Pb2IBrF2 [P4mm] by optB86b-vdW -> theoretical density 7.54 g/cc, signed distance to the hull of all other phases (positive above) 4 meV atom⁻¹
SnLa4Te3 [Pm-3m] by r2SCAN+rVV10 -> theoretical density 6.42 g/cc, signed distance to the hull of all other phases (positive above) 6 meV atom⁻¹, cohesive energy E_c 5.15 eV atom⁻¹, density of states at the Fermi energy 0.47 per eV per atom
BeCdSn2As4 [I-42m] by r2SCAN+rVV10 -> theoretical density 5.53 g/cc, signed distance to the hull of all other phases (positive above) 10 meV atom⁻¹, cohesive energy E_c 3.26 eV atom⁻¹
LaLi3As2 [P-3m1] by r2SCAN+rVV10 -> theoretical density 4.49 g/cc, signed distance to the hull of all other phases (positive above) -22 meV atom⁻¹, cohesive energy E_c 3.71 eV atom⁻¹
RhIn15Te8S16 [Cm], without spin polarization by HSEsol -> theoretical density 4.52 g/cc
Lu3SbO7 [Cmcm] by r²SCAN -> theoretical density 9.08 g/cc, signed distance to the hull of all other phases (positive above) -27 meV atom⁻¹, cohesive energy E_c 6.42 eV atom⁻¹
Sc2YN3 [P-3m1] by r²SCAN -> theoretical density 4.91 g/cc, signed distance to the hull of all other phases (positive above) 55 meV atom⁻¹, cohesive energy E_c 6.47 eV atom⁻¹
TcCaO3 [Pnma] by r²SCAN -> theoretical density 5.33 g/cc, signed distance to the hull of all other phases (positive above) -55 meV atom⁻¹, cohesive energy E_c 5.80 eV atom⁻¹